| Compound | System | Theory | Remark | Eb ((Ba_Hf-Sr_Hf)[0] from Ba_Hf[0] + Sr_Hf[0], positive if bound) [eV] |
|---|---|---|---|---|
| monoclinic hafnium dioxide | Sr_Hf-Ba_Hf pair | DFT (r2SCAN) | the host may rearrange around Ba_Hf–Sr_Hf(0); the host may rearrange around Ba_Hf(0); the host may rearrange around Sr_Hf(0) | 1.71 |